Computed values

Formula & Symmetry & Functional & Remark & Mean electron mass [electron masses] \\
\hline
Bi6O8S & R-3 & r²SCAN & - & 0.49 \\
BaZnSi2N4 & I-4 & GLLB-SC & - & 0.32 \\
Fr2TlInCl6 & Fm-3m & PBEsol & - & 0.36 \\
BiSbTe2S & P2/m, #10 & MGGAC & - & 0.15 \\
Sr4PBiO & I4mm, #107 & MGGAC & - & 0.30 \\
LiCuSc2Se4 & I-42m, #121 & PBEsol & - & 1.23 \\
CdInGaSnAs4 & I-4, #82 & HSE06 & - & 0.03 \\
CaZnSi2N4 & I-4, #82 & r²SCAN & - & 0.35 \\
ordered AlP0.8Sb0.2 & I-4, #82 & LDA & doubtful & 0.32 \\
Sc2VPO8 & I-4m2 & LDA & - & 1.50 \\
PbMg4Te2Se3 & Cm & HSE06 & - & 0.69 \\
Al3BP3Sb & Amm2, #38 & PBEsol & - & 0.33 \\
MnAlSi & I4mm, #107 & LDA (VWN) & doubtful & 0.97 \\
Na2YScS4 & P-3m1, #164 & r²SCAN & - & 0.72 \\
CsKSb2O4 & C2 & AM05 & doubtful: it relaxed to a cell whose proportions differ from the given one's by over 8% & 0.77 \\
ordered LiBr0.2I0.8 & I4/mmm, #139 & PBEsol+D3(BJ) & doubtful & 0.63 \\